Simulation summary

MoOCl4 adsorbed on non-crystalline Al2O3 with an areal fluorine density of 7.2 atoms nm⁻² (1.11 nm² cell) was studied in r2SCAN+rVV10 (remark: includes a rearrangement of the surface; one patch of a glass that a learned potential made; the slab has a lower form), where its shortest distance from the molecule's Cl to the surface's Al equals 2.33 Å, its shortest distance from the molecule's Mo to the surface's F equals 2.27 Å, its largest Mo-Cl bond stretch on adsorption equals 13 % and its total Bader charge of the adsorbed molecule equals 0.02 e.